Within r2SCAN, KAgHfF6 in P312 is found to have a nearest neighbours (Hf–F) of 2.01 Å, a nearest neighbours (Ag–F) of 2.46 Å and a nearest neighbours (K–F) of 2.68 Å.
YAuAl4Si2 in R-3m was studied in r2SCAN, where its nearest neighbours (Al–Si) equals 2.54 Å, its nearest neighbours (Au–Al) equals 2.55 Å and its nearest neighbours (Y–Si) equals 2.97 Å.
Within r2SCAN+rVV10, AuSnGeAs in R3m is found to have a nearest neighbours (Au–Ge) of 2.45 Å, a nearest neighbours (Ge–As) of 2.50 Å and a nearest neighbours (Au–Sn) of 2.68 Å.
Within r2SCAN+U+rVV10, RbKFeBr4 in P-1 is found to have a nearest neighbours (Fe–Br) of 2.44 Å, a nearest neighbours (K–Br) of 3.31 Å and a nearest neighbours (Rb–Br) of 3.40 Å.
Heusler Co2VGa was studied in r2SCAN, where its nearest neighbours (Co–Ga) equals 2.48 Å and its nearest neighbours (Co–V) equals 2.48 Å.
CsCd2VCl8 in P-1 was studied in r2SCAN+U+rVV10, where its nearest neighbours (V–Cl) equals 2.34 Å, its nearest neighbours (Cd–Cl) equals 2.39 Å and its nearest neighbours (Cs–Cl) equals 3.52 Å.
MoMn2 in P6_3/mmc was studied in r2SCAN, where its nearest neighbours (Mn–Mn) equals 2.36 Å and its nearest neighbours (Mo–Mo) equals 2.74 Å.
Within r2SCAN+rVV10, C26H34N4O6S2 in P-1 is found to have a nearest neighbours (H–N) of 1.01 Å, a nearest neighbours (H–O) of 1.04 Å, a nearest neighbours (C–H) of 1.08 Å, a nearest neighbours (C–O) of 1.23 Å, a nearest neighbours (C–N) of 1.31 Å and a nearest neighbours (C–C) of 1.38 Å.
In3Sn3Se8 in R-3m was studied in r2SCAN+rVV10, where its nearest neighbours (In–Se) equals 2.58 Å and its nearest neighbours (Sn–Se) equals 2.88 Å.
Within r2SCAN+rVV10, C2H2N4O2 in P2_1/c is found to have a nearest neighbours (H–N) of 1.04 Å, a nearest neighbours (C–H) of 1.08 Å, a nearest neighbours (O–N) of 1.22 Å and a nearest neighbours (C–N) of 1.32 Å.
Within r2SCAN+rVV10, K6MgS4 in P6_3mc is found to have a nearest neighbours (Mg–S) of 2.48 Å and a nearest neighbours (K–S) of 3.11 Å.
Cu4SbP10 in R3m was studied in r2SCAN, where its nearest neighbours (P–P) equals 2.18 Å, its nearest neighbours (Cu–P) equals 2.23 Å and its nearest neighbours (Cu–Sb) equals 2.76 Å.